First-principles data

At the transition-state theory on r2SCAN+rVV10 level, the reaction Si-H + H2S → Si-SH + H2 of one molecule with one Si-H bond in amorphous Si:H at 10 at.% H concentration (cell composition H12Si108) (representative 1.49 Å Si–H bond, attacked Si with 1 H + 3 Si neighbours, leaving H with 1 Si) (remark: not checked against measurements; a learned potential made the glass; other bonds change too; some cells of the glass have a lower form; may be several orders of magnitude too high; no tunnelling or back reaction) shows a log10 of the number of reactions per bond per second at 25 °C when equilibrated with the gas at 1 bar of -29.1.
According to transition-state theory on r2SCAN+rVV10, the reaction Ta-N + H2 → Ta-H + H-N of one molecule with one Ta-N bond in Ta3N5 (amorphous) (one representative bond, d(Ta–N) = 2.18 Å, forming ∠Ta–N–Ta = 92° and 95°, attacked Ta bound to 6 N, leaving N to 3 Ta) (remark: not checked against measurements; a learned potential made the glass; the search is unsure in glasses with a metal; the attacked bond doesn't fully break; no tunnelling or back reaction) has a log10 of the number of reactions per bond per second at 400 °C when equilibrated with the gas at 1 bar of -8.8 and a log10 of the number of reactions per bond per second at 900 °C when equilibrated with the gas at 1 bar of -2.3.